First-principles data

Task: estimate the LDA result for Pb5C4Ge (P3m1).
Answer: electronic density of states near the Fermi level (within about 0.2 eV) 0.220 states/eV per atom